r²SCAN+rVV10 run on HfSiF8 (P4_2/m) finished: heat of formation = -3.7 eV per atom
r²SCAN+rVV10 run on BiAl3Te3 (C222_1) finished: elastic shear modulus = 20 GPa, E-modulus = 51 GPa
r²SCAN+rVV10 run on FeTiAsSe2 (P21/m) finished: volume per atom = 19 A^3/atom
DFT-r2SCAN run on ZnGaN2 (R3m) finished: ρ = 5.62 g/cc, E_compound − E_competing phases = 75 meV per atom, E_coh per atom = 3.74 eV per atom, density of states at the Fermi level = 0.10 per eV per atom
an optimally tuned hybrid with spin-orbit coupling run on langasite-type Sr3Al3TaSi2O14 finished: calculated Eg = 8.0 eV
DFT-r2SCAN run on ZrNbWN5 (P2_1) finished: magnetization M = 0.0 μB per atom
DFT-r2SCAN run on PtHg (10-13) (P6/mmm) finished: surface energy σ = 1.0 J/m2
DFT-r2SCAN run on Ba2MoN3 (Cmce) finished: heat of formation = -1.0 eV per atom
r²SCAN+D4 run on TeS (01-11) (P3_121) finished: surface energy σ = 0.2 J/m2
r²SCAN+rVV10 run on Fe4S3 (P21/m) finished: magnetization M = 0.0 μB per atom
DFT-r2SCAN run on MgBe3C2 (0001) (P6_3mc) (remark: may be polar) finished: surface energy σ = 0.9 J/m2
r²SCAN+rVV10 run on BiSi2O4 (C2) finished: heat of formation = -2.6 eV per atom
DFT-r2SCAN run on VPd6Ga (P4/mmm) finished: heat of formation = -0.4 eV per atom
DFT-r2SCAN run on Zr3C (P-3m1) finished: volume per atom = 19 A^3/atom
r²SCAN+U run on MnFe3F10 (P2/c) finished: volume per atom = 13 A^3/atom
DFT-r2SCAN run on NdCrS3 (Pnma) finished: elastic shear modulus = 55 GPa, E-modulus = 139 GPa
DFT-r2SCAN run on FeB-type HfB finished: heat of formation = -0.8 eV per atom; vs observed: HfB (phase not stated): formation enthalpy -47 kcal/mol, or -1.02 eV/atom (298 K)
DFT-r2SCAN run on CrPt (C2/m) finished: heat of formation = -0.2 eV per atom
r²SCAN+rVV10 run on Sb3Te5 (R-3m) finished: volume per atom = 32 A^3/atom
DFT-r2SCAN run on NaCdP (P63/mmc) finished: volume per atom = 23 A^3/atom
DFT-r2SCAN run on Co2ZnAl (Fm-3m) finished: calculated Eg = 0.0 eV
r²SCAN+rVV10 run on Bi2S3 (R-3m) finished: ρ = 6.53 g/cc, E_coh per atom = 3.28 eV per atom; vs observed: Bi2S3 (Pnma): cohesive energy 2.89 eV per atom (heats of formation); Bi2S3 (orthorhombic, Pnma): density 6.78 g/cm³ (298 K)
DFT-r2SCAN run on Cu2AuSn (201) (Pmmn) finished: surface energy σ = 0.7 J/m2
r²SCAN+U run on Mg5Ni2O8 (Immm) finished: magnetization M = 0.0 μB per atom
DFT-r2SCAN run on Fe3CoB3 (Pnma) finished: volume per atom = 9 A^3/atom
r²SCAN+rVV10 run on YMoSe3 (Pnma) finished: max. atomic moment = 1.09 μ_B, Js = 0.00 T, ferromagnetic stabilization energy relative to the lowest competing magnetic order = -140 meV per magnetic atom
r²SCAN+rVV10 run on Zr2Te3F2 (P2_1) finished: volume per atom = 25 A^3/atom
DFT-r2SCAN run on Ba2NiTaO6 (Fm-3m) finished: volume per atom = 13 A^3/atom
DFT-r2SCAN run on SrAuGe (I4_1md) finished: volume per atom = 25 A^3/atom
PBEsol+DMFT at 600 K, paramagnetic run on Li5Fe2AlO8 (C2), double counting: following, bands: pbesol, kelvin: 600 finished: paramagnetic DFT+DMFT gap = 0.7 eV, largest long-lived local moment along one axis in paramagnetic DMFT = 3.82 μ_B, maximum instantaneous local moment along a single axis (DMFT) = 3.95 μ_B
r²SCAN+rVV10 run on In2VAsSe6 (Pm) finished: ρ = 5.23 g/cc, E_compound − E_competing phases = 49 meV per atom, E_coh per atom = 3.53 eV per atom, density of states at the Fermi level = 0.10 per eV per atom
DFT-r2SCAN run on Ti2GaSi (Pmma) finished: magnetization M = 0.0 μB per atom